## CdBaAsF in #129
r²SCAN+rVV10 results
shear elastic modulus: 29 GPa
E-modulus: 74 GPa